Computed values

[rev-vdW-DF2] OH-terminated α-cristobalite SiO2(101) with 4.9 single Si-OH groups per nm², band of the symmetric N-C stretch of CH3 bonded to N (3 modes per cell) at the reacting site after the step O-SiMe3* + Sn(NMe2)4 → O-Sn(NMe2)3* + SiMe3(NMe2) (earlier: SiMe3(NMe2) binds at O-H and loses NMe2 as HNMe2), in-plane cell area of 1.6 nm² (remark: such values missed their lab check in r2SCAN+rVV10; the product may have lower forms): harmonic wavenumber (intensity-weighted mean) = 912 cm-1